PBE run on Al4Ni2PtCo (I4/mmm), -0.5% biaxial strain in the (001) plane finished: mean atomic volume = 13 Å³/atom
PBE run on LiBiSe2 (P4mm) finished: mean atomic volume = 26 Å³/atom
HSE06+SOC run on WN (P6_3mc), on the lattice of NbN finished: calculated band gap E_g = 0.0 eV
PBE run on Ti2NbSi6 (C222), -1.5% uniaxial strain along [010] finished: electronic DOS in a window of about ±0.2 eV centered on the Fermi energy = 0.306 states/eV per atom, strain energy per atom = 3.606 meV per atom, uniaxial stress (+ tensile, − compressive) = -5.231 GPa